First-principles data

With PBEsol, we obtain for randomly distributed substitutional Nb on Si sites in niobium disilicide (NbSi2) (P6222) (3.2 defects per 100 lattice sites, i.e. 5% of the Si sublattice) a d_min(Nb–Nb) of 2.70 angstrom, a minimum Nb–Si nearest-neighbor distance of 2.55 angstrom and a d_min(Si–Si) of 2.48 angstrom.